Computed values

When an O atom (bonded to 4 Zn; 3.67 Å from the defect) at interstitial H (charge -1; as H on metal; nearest metals Zn at 1.6 Å, Zn at 1.8 Å, Zn at 3.1 Å, Zn at 3.2 Å and Ga at 3.3 Å) in amorphous oxide of Ga and Zn in the atomic ratio 1:5 is calculated with LAK on r2SCAN geometries (remark: such values missed their lab check; a learned potential made the glass; usually not the lowest form at this charge), the NQCC C_Q for ¹⁷O is 2.02 MHz.